Computed values

[transition-state theory on rev-vdW-DF2//r2SCAN+rVV10] a-SiO2 with a surface OH coverage of 4.1 per nm², tricarbonyl(trimethylenemethane)ruthenium adsorbed on a full inhibitor layer of 2,2,6,6-tetramethyl-3,5-heptanedione (enol) (bound by Hthd + OH* → C11H19O2* + H2O; 1.4 per nm²), less one molecule per cell,, 1.45 nm² surface unit cell (remark: not checked against measurements; one patch of a glass that a learned potential made; the slab has a lower form; with estimated vibrations): Arrhenius activation energy of molecular desorption (250 °C) = 0.58 eV, log10 of the rate constant of molecular desorption in s⁻¹ (150 °C) = 10.6, log10 of the rate constant of molecular desorption in s⁻¹ (250 °C) = 12.0, log10 of the rate constant of molecular desorption in s⁻¹ (350 °C) = 12.8
[transition-state theory on optB88-vdW//r2SCAN+rVV10] bare Ru(0001), bis(cyclopentadienyl)ruthenium adsorbed on a full inhibitor layer of bis(dimethylamino)dimethylsilane (bound by SiMe2(NMe2)2 → SiC6H17N2* + ½ H2; 1.9 per nm²), 1.57 nm² cell (remark: not checked against measurements; with estimated vibrations): Arrhenius activation energy of molecular desorption (250 °C) = 0.77 eV, log10 of the rate constant of molecular desorption in s⁻¹ (150 °C) = 7.1, log10 of the rate constant of molecular desorption in s⁻¹ (250 °C) = 8.9, log10 of the rate constant of molecular desorption in s⁻¹ (350 °C) = 10.1
[transition-state theory on optB88-vdW//r2SCAN+rVV10] a-Al2O3 with a surface OH coverage of 7.2 per nm², HCOOH adsorbed, 1.11 nm² surface unit cell (remark: not checked against measurements; includes a surface proton's move; one patch of a glass that a learned potential made; the slab has a lower form): Arrhenius activation energy of molecular desorption (250 °C) = 1.18 eV, log10 of the rate constant of molecular desorption in s⁻¹ (150 °C) = 3.5, log10 of the rate constant of molecular desorption in s⁻¹ (250 °C) = 6.2, log10 of the rate constant of molecular desorption in s⁻¹ (350 °C) = 8.0, log10 of the rate constant of molecular desorption in s⁻¹ (450 °C) = 9.3
[transition-state theory on ωB97M-V//r2SCAN+rVV10] NH2/NH-terminated amorphous Si3N4 (4.3 NH2/nm², 4.3 NH/nm²), dichlorobis(cyclopentadienyl)hafnium adsorbed on a full inhibitor layer of acetic acid (bound by AcOH + NH2* → C2H3O2* + NH3; 4.3 per nm²), 1.16 nm² surface unit cell (remark: not checked against measurements; one patch of a glass that a learned potential made; the slab has a lower form; with estimated vibrations): Arrhenius activation energy of molecular desorption (250 °C) = 0.97 eV, log10 of the rate constant of molecular desorption in s⁻¹ (150 °C) = 6.1, log10 of the rate constant of molecular desorption in s⁻¹ (250 °C) = 8.3, log10 of the rate constant of molecular desorption in s⁻¹ (350 °C) = 9.8
[transition-state theory on r2SCAN+rVV10] clean tungsten (110) surface, isopropoxodimethylaluminium adsorbed on a full inhibitor layer of (dimethylamino)trimethylsilane (bound by SiMe3(NMe2) → SiC5H14N* + ½ H2; 2.0 per nm²), 1.48 nm² surface unit cell (remark: not checked against measurements; with estimated vibrations): Arrhenius activation energy of molecular desorption (250 °C) = 0.47 eV, log10 of the prefactor of molecular desorption in s⁻¹ (250 °C) = 17.6, log10 of the rate constant of molecular desorption in s⁻¹ (150 °C) = 11.9, log10 of the rate constant of molecular desorption in s⁻¹ (250 °C) = 13.0
[transition-state theory on rev-vdW-DF2//r2SCAN+rVV10] clean molybdenum (110) surface, MoOCl4 adsorbed on a full inhibitor layer of ethanol (bound by EtOH → C2H5O* + ½ H2; 5.9 per nm²), less one molecule per cell,, 1.54 nm² surface unit cell (remark: not checked against measurements; the adsorbed precursor is ionized, so this holds only at about one per cell; the reference layer relaxed to a lower form; with estimated vibrations): Arrhenius activation energy of molecular desorption (400 °C) = 2.28 eV, log10 of the rate constant of molecular desorption in s⁻¹ (250 °C) = -5.4, log10 of the rate constant of molecular desorption in s⁻¹ (400 °C) = -0.5, log10 of the rate constant of molecular desorption in s⁻¹ (550 °C) = 2.6
[transition-state theory on r2SCAN+rVV10] a-HfO2 with a surface OH coverage of 6.7 per nm², trichloro(cyclopentadienyl)hafnium adsorbed, 1.19 nm² surface unit cell (remark: not checked against measurements; one patch of a glass that a learned potential made): Arrhenius activation energy of molecular desorption (250 °C) = 2.27 eV, log10 of the prefactor of molecular desorption in s⁻¹ (250 °C) = 19.2, log10 of the rate constant of molecular desorption in s⁻¹ (150 °C) = -7.9, log10 of the rate constant of molecular desorption in s⁻¹ (250 °C) = -2.7, log10 of the rate constant of molecular desorption in s⁻¹ (350 °C) = 0.8, log10 of the rate constant of molecular desorption in s⁻¹ (450 °C) = 3.3
[transition-state theory on r2SCAN+rVV10] clean copper (111) surface, RuO4 adsorbed on a full inhibitor layer of benzotriazole (bound by benzotriazole → C6H4N3* + ½ H2; 4.7 per nm²), 1.48 nm² surface unit cell (remark: not checked against measurements; it binds more strongly between the inhibitors; the adsorbed precursor is ionized, so this holds only at about one per cell; with estimated vibrations): Arrhenius activation energy of molecular desorption (250 °C) = 0.63 eV, log10 of the prefactor of molecular desorption in s⁻¹ (250 °C) = 15.4, log10 of the rate constant of molecular desorption in s⁻¹ (150 °C) = 7.8, log10 of the rate constant of molecular desorption in s⁻¹ (250 °C) = 9.3, log10 of the rate constant of molecular desorption in s⁻¹ (350 °C) = 10.3